Calculated properties

Task: estimate the r2SCAN+D4 result for BiAsSe$_3$ (C2/m, #12).
Answer: density 6.35 g/cm³ and energy above competing phases 43 meV/atom

Task: estimate the r²SCAN result for Mg$_5$Ag$_9$ (P4/mmm, #123).
Answer: density 7.31 g/cm³, energy above competing phases 15 meV/atom, cohesive energy 2.61 eV/atom and states at Fermi level 0.30 per eV per atom

Q: What does r²SCAN give for Ti$_{16}$Ta$_{16}$CuC$_{15}$N$_{16}$ (R3m, #160) (treated as non-magnetic)?
A: The density is 10.17 g/cm³, the cohesive energy is 7.37 eV/atom and the states at Fermi level is 0.358 per eV per atom.

Q: What does r²SCAN give for AcInN$_2$ (Pnma, #62)?
A: The density is 9.23 g/cm³ and the cohesive energy is 4.61 eV/atom.

Q: What does r²SCAN give for Ag3TaTe4 (Pm) (no spin)?
A: The density is 7.88 g/cm³, the cohesive energy is 3.25 eV/atom and the states at Fermi level is 0.06 per eV per atom.

Task: estimate the r2SCAN+rVV10 result for ordered Sr$_{0.25}$Ca$_{0.75}$Se (Pm$\bar{3}$m, #221).
Answer: density 4.02 g/cm³, energy above competing phases 23 meV/atom and cohesive energy 4.75 eV/atom

Task: estimate the r²SCAN result for PdCu$_6$Au$_6$Zn$_3$ (P4/mmm, #123).
Answer: density 13.52 g/cm³, cohesive energy 3.41 eV/atom and states at Fermi level 0.30 per eV per atom

Task: estimate the r²SCAN result for CuBe$_2$AlS$_4$ (Pc, #7).
Answer: density 3.01 g/cm³, energy above competing phases 21 meV/atom and cohesive energy 4.44 eV/atom